DFT results

crystal	symmetry	case	theory	remark	result
monoclinic CuSnF6 (copper tin fluoride)	C2/c, no. 15	-	r²SCAN	-	F_vib including zero-point energy at 50 K 52 meV atom⁻¹; F_vib including zero-point energy at 100 K 50 meV atom⁻¹; F_vib including zero-point energy at 200 K 37 meV atom⁻¹; F_vib including zero-point energy at 298 K 16 meV atom⁻¹; F_vib including zero-point energy at 600 K -88 meV atom⁻¹; F_vib including zero-point energy at 1000 K -282 meV atom⁻¹
Ba7Ti2Nb4O21	R-3m	-	r²SCAN	-	mean Ba on-site force constant 114 N/m; mean Ti on-site force constant 368 N/m; mean Nb on-site force constant 512 N/m; mean O on-site force constant 181 N/m
chalcopyrite AgGaS2	I-42d, no. 122	-	r2SCAN + spin-orbit coupling	-	electrical conductivity per relaxation time σ/τ of the undoped material at 900 K 0.00049 ×10¹⁸ per Ω m s
monoclinic CaYBiSe4 (calcium yttrium bismuth selenide)	P2/m, no. 10	-	r2SCAN+rVV10	-	F_vib including zero-point energy at 50 K 23 meV atom⁻¹; F_vib including zero-point energy at 100 K 17 meV atom⁻¹; F_vib including zero-point energy at 200 K -7 meV atom⁻¹; F_vib including zero-point energy at 298 K -43 meV atom⁻¹; F_vib including zero-point energy at 600 K -197 meV atom⁻¹; F_vib including zero-point energy at 1000 K -460 meV atom⁻¹
tetragonal AgBiOSe	P4/nmm, no. 129	-	r²SCAN	-	phonon cutoff frequency 484 1/cm; ω_LO,max at Γ 484 1/cm; mean vibrational frequency 156 1/cm; first-moment Debye temperature 299 K; widest phononic band gap 52 1/cm; vibrational energy at 0 K 29.0 meV atom⁻¹
hexagonal Tb3FeGaS7 (terbium iron gallium sulfide)	P63, no. 173	at a temperature of 300 K	r²SCAN	-	phonon thermal conductivity 0.84 W/m-K; lattice thermal conductivity without isotope scattering 0.85 W/m-K; κ_lat (grain size 100 nm) 0.70 W/m-K; phonon thermal diffusivity D_ph 0.46 mm²/s; volumetric heat capacity at constant volume 1.85 MJ/(m³ K); specific-heat-weighted anharmonic phonon linewidth in percent of frequency 5.5
sulvanite-type Cu3S4Ta	P-43m, no. 215	n-type carriers	HSE06 + spin-orbit coupling	-	thermopower S with 1e+18 carriers/cm³ at 600 K -717 μV K⁻¹; thermopower S with 1e+19 carriers/cm³ at 600 K -519 μV K⁻¹; thermopower S with 1e+20 carriers/cm³ at 600 K -322 μV K⁻¹; thermopower S with 1e+21 carriers/cm³ at 600 K -133 μV K⁻¹
monoclinic As2BFeO6	C2/c, no. 15	-	r2SCAN+U+rVV10	-	mean Fe on-site force constant 247 N/m; mean B on-site force constant 460 N/m; mean As on-site force constant 369 N/m; mean O on-site force constant 266 N/m
SrCrO4	P21/c	at 300 K	r²SCAN	-	median mean free path of heat-carrying phonons 7.9 nm; median v_g (heat carriers) 2.3 km/s; median τ of heat-carrying phonons 2.7 ps
monoclinic ordered ZnSnAs1.5P0.5	C2, no. 5	n-type carriers	HSE06 + spin-orbit coupling	-	thermopower S with 1e+18 carriers/cm³ at 600 K -251 μV K⁻¹; thermopower S with 1e+19 carriers/cm³ at 600 K -111 μV K⁻¹; thermopower S with 1e+20 carriers/cm³ at 600 K -121 μV K⁻¹
monoclinic Cu2S3Si	-	hole carriers	r2SCAN + spin-orbit coupling	The undoped crystal's own electrons and holes change the coefficient by 10 μV/K or more up to 10¹⁹ per cm³ at 900 K, and the second set's often at heavier doping and lower temperature too. Those values hang on the gap, and on giving electrons and holes the same relaxation time. r2SCAN usually makes a gap too narrow. HSE06 gives these bands a gap of 1.75 eV	maximum power factor per unit relaxation time (PF/τ) at 300 K 8.2 ×10¹⁰ W/(m K² s); maximum power factor per unit relaxation time (PF/τ) at 600 K 25 ×10¹⁰ W/(m K² s); maximum power factor per unit relaxation time (PF/τ) at 900 K 39 ×10¹⁰ W/(m K² s)
cubic RhSn intermetallic	P213, no. 198	n-type carriers	HSE06 + spin-orbit coupling	-	thermopower S with 1e+18 carriers/cm³ at 900 K 40 μV K⁻¹; thermopower S with 1e+19 carriers/cm³ at 900 K 40 μV K⁻¹; thermopower S with 1e+20 carriers/cm³ at 900 K 36 μV K⁻¹; thermopower S with 1e+21 carriers/cm³ at 900 K -20 μV K⁻¹
monoclinic AsGa3SeTe2	Cm, no. 8	-	r2SCAN + spin-orbit coupling	The undoped crystal's own electrons and holes change the coefficient by 10 μV/K or more up to 10¹⁸ per cm³ at 900 K, and the second set's often at heavier doping and lower temperature too. Those values hang on the gap, and on giving electrons and holes the same relaxation time. r2SCAN usually makes a gap too narrow. HSE06 gives these bands a gap of 1.31 eV	intrinsic Seebeck coefficient at 600 K -454 μV K⁻¹; intrinsic Seebeck coefficient at 900 K -354 μV K⁻¹
PdBr2	C2/c	-	r2SCAN+rVV10	without LO-TO splitting	maximum zone-center phonon frequency (no LO-TO splitting) 263 1/cm
BaV2SiO8	P-3	at 300 K	r²SCAN	-	cubic anharmonicity of the forces at classical thermal amplitudes as a percentage of the harmonic term 13; four-phonon scattering as a percentage of all scattering of heat-carrying phonons 13; coherences' conductivity κ_C as a percentage of total lattice thermal conductivity 13
orthorhombic ordered Sr0.75Ca0.25S	Cmmm, no. 65	at a temperature of 600 K	r2SCAN+rVV10	-	phonon thermal conductivity 4.2 W/m-K; lattice thermal conductivity without isotope scattering 4.2 W/m-K; κ_lat (grain size 100 nm) 2.7 W/m-K; phonon thermal diffusivity D_ph 2.7 mm²/s; volumetric heat capacity at constant volume 1.56 MJ/(m³ K); specific-heat-weighted anharmonic phonon linewidth in percent of frequency 2.8
monoclinic RbAuI3 (rubidium gold iodide)	C2/m, no. 12	hole carriers	HSE06 + spin-orbit coupling	-	maximum power factor per unit relaxation time (PF/τ) at 300 K 11 ×10¹⁰ W/(m K² s); maximum power factor per unit relaxation time (PF/τ) at 600 K 26 ×10¹⁰ W/(m K² s); maximum power factor per unit relaxation time (PF/τ) at 900 K 33 ×10¹⁰ W/(m K² s)
tetragonal Li2O4Te	P4122, no. 91	at a temperature of 300 K	r²SCAN	-	frequency at which the normalised accumulated lattice thermal conductivity for 100 nm crystallites reaches 50% 59 1/cm; frequency at which the normalised accumulated lattice thermal conductivity for 100 nm crystallites reaches 90% 192 1/cm
MgSO4	Pnma	at 300 K	r²SCAN	-	cutoff frequency for 50% of the phonon heat transport 67 1/cm; cutoff frequency for 90% of the phonon heat transport 177 1/cm
orthorhombic Sm3GaO6 (samarium gallium oxide)	Cmc21, no. 36	-	r²SCAN	signs depend on the cell's orientation	electro-optic coefficient r33 1.98 pm/V; electro-optic coefficient r23 -1.20 pm/V; electro-optic coefficient r51 -1.19 pm/V; electro-optic coefficient r13 -1.05 pm/V; electro-optic coefficient r42 -0.81 pm/V
monoclinic BrMnS2Sb	C2/m, no. 12	-	r2SCAN+rVV10	without LO-TO splitting	maximum zone-center phonon frequency (no LO-TO splitting) 325 1/cm
Sm3CuSiS7	P63	-	r²SCAN	signs depend on the cell's orientation	nonlinear optical coefficient d33 3.28 pm/V; nonlinear optical coefficient d31 0.48 pm/V
monoclinic KLaSe4Si	P21, no. 4	at a temperature of 600 K	r2SCAN+rVV10	-	cutoff frequency for 50% of the phonon heat transport 25 1/cm; cutoff frequency for 90% of the phonon heat transport 137 1/cm
gittinsite (CaO7Si2Zr)	-	-	r²SCAN	-	frequency of the strongest IR mode 920 1/cm; integrated intensity of the strongest infrared absorption band 2197 km/mol; total integrated IR intensity 10694 km/mol; max. polar LO freq. 1103 1/cm